DFT results

Formula  Case  Theory  Remark  Result
a-InGaZnO4 surface at a coverage of 6.9 OH/nm²  band of the antisymmetric Ga-O stretch of OH bonded to Ga and W (mixed with the skeletal bend at W bonded to four F and three O; symmetric W-O stretch of OH bonded to Ga and W; one mode per cell) at the reacting site after the step O-WF5* + H2O → O-WF4(OH)* + HF (earlier: WF6 binds at O-H and loses F as HF), simulation cell of 1.2 nm²  r²SCAN+rVV10  one small patch, and a learned potential made the glass; the product may have lower forms  bond length averaged over the stretching bonds 1.954 angstrom; Cartesian force constant of the bonded pair projected onto the bond axis 7.3 eV/Å²; relative contribution of the named vibration to the band 42 %
(0001) surface of β-Si3N4 bearing 6.0 NH2 and 6.0 NH per square nanometer  band of the symmetric N-H stretch of weakly hydrogen-bonded NH2 bonded to Si (one mode per cell) at the reacting site after the step N-H* + Hf(NEtMe)4 → N-Hf(NEtMe)3* + HNEtMe, simulation cell of 1.5 nm²  r²SCAN+rVV10  the product may have lower forms  bond length averaged over the stretching bonds 1.011 angstrom; Cartesian force constant of the bonded pair projected onto the bond axis 41.7 eV/Å²; H···N hydrogen bond distance 2.34 angstrom
(101)-oriented alpha-cristobalite SiO2 with 4.9 Q3 Si-OH surface sites per nm²  band of the Si-O stretch of OH bonded to Si (mixed with the motion of the slab's own bonds; the higher in wavenumber of 2 such; 2 modes per cell) at the reacting site after the step O-SiMe3* + SiH2Cl2 → O-SiH2Cl* + SiMe3Cl (earlier: SiMe3(NMe2) binds at O-H and loses NMe2 as HNMe2), simulation cell of 1.6 nm²  rev-vdW-DF2  the product may have lower forms  bond length averaged over the stretching bonds 1.639 angstrom
hydroxylated monoclinic HfO2(-111), with 2.3 terminal OH and 2.3 bridging OH per nm²  band of the symmetric Mo-F stretch of F bonded to Mo (one mode per cell) at the reacting site before the step O-MoF5* + H2O → O-MoF4(OH)* + HF (earlier: MoF6 binds at O-H and loses F as HF), 1.3 nm² cell  r²SCAN+rVV10  other bonds also changed, which the equation doesn't show  bond length averaged over the stretching bonds 1.845 angstrom; Cartesian force constant of the bonded pair projected onto the bond axis 24.1 eV/Å²
bare Ru(0001) surface  band of the symmetric C-H stretch of CH3 bonded to Al (one mode per cell) at the reacting site after the step AlMe3 → AlMe2* + Me*, simulation cell of 1.0 nm²  rev-vdW-DF2  the product may have lower forms  bond length averaged over the stretching bonds 1.103 angstrom
H-saturated Si(100)-2×1 (two H per dimer, one on each Si)  band of the Si-H stretch of SiH bonded to three Si (the higher in wavenumber of 2 such; 2 modes per cell) at the reacting site after the step Si-H* + Mo(NtBu)2(NMe2)2 → Si-Mo(NtBu)2(NMe2)* + HNMe2, simulation cell of 1.2 nm²  rev-vdW-DF2  the product may have lower forms  bond length averaged over the stretching bonds 1.502 angstrom
bare W(110) surface  band of the antisymmetric W-C stretch of C bonded to O, Ru and three W (one mode per cell) at the reacting site after the step Ru(dmbd)(CO)3 → Ru(dmbd)(CO)2* + CO* (dmbd = 2,3-dimethylbutadiene), simulation cell of 1.1 nm²  r²SCAN+rVV10  the product may have lower forms  bond length averaged over the stretching bonds 2.138 angstrom; Cartesian force constant of the bonded pair projected onto the bond axis 6.5 eV/Å²; relative contribution of the named vibration to the band 23 %